When an ordered alloy with B substituting for 1 of 8 Al atoms in Al1 N1 (space group P6_3mc) (wurtzite, charge-neutral Al7BN8 supercell, space group P3m1, (10-10)[-12-10] shear, other stress components relaxed) is calculated with r²SCAN, the change in volume when sheared to 1.4% strain is 0.0 %, the change in volume when sheared to 3.5% strain is 0.0 %, the change in volume when sheared to 7% strain is -0.1 %, the change in volume when sheared to 8.8% strain is -0.1 %, the change in volume when sheared to 10.5% strain is -0.2 % and the change in volume when sheared to 12.1% strain is -0.2 %.